Q: What does DFT (r2SCAN) give for Co2B [No. 194]?
A: The B0 is 238 GPa.

Q: What does vdW-DF-C09 give for cubic antiperovskite Sr3SiO [Pm-3m]?
A: The B0 is 55 GPa.

Task: estimate the DFT (r2SCAN) result for YAgAl [P-62m].
Answer: B0 84 GPa

Q: What does SevenNet-l3i5 (machine-learned potential) give for Cd2Hg2SeTe3 [No. 156]?
A: The B0 is 35 GPa.

Q: What does DFT (r2SCAN) give for TlHgSbBr6 [No. 149]?
A: The B0 is 16 GPa.

Task: estimate the PET-OMat-S (machine-learned potential) result for W2RuAg [No. 123].
Answer: B0 246 GPa

Q: What does DFT (r2SCAN) give for MgCdHg2Te4 [No. 25]?
A: The B0 is 39 GPa.

Task: estimate the PET-OMAD-S+D3(BJ) (machine-learned potential) result for Bi2S2Se [No. 166].
Answer: B0 46 GPa

Task: estimate the PET-MAD-S 1.6 (machine-learned potential) result for Ba2Pt2Pd2As3 [I-4m2].
Answer: B0 91 GPa

Q: What does hybrid DFT (HSE06) give for Sc4GaC2Bi [No. 187] (using the Sc4GaC2Sb cell parameters)?
A: The B0 is 109 GPa.

Q: What does MACE-MPA-0 (machine-learned potential) give for ScBiO4 [No. 65]?
A: The B0 is 141 GPa.

Q: What does DFT (PBEsol) give for CoPtSi2 [No. 26]?
A: The B0 is 207 GPa.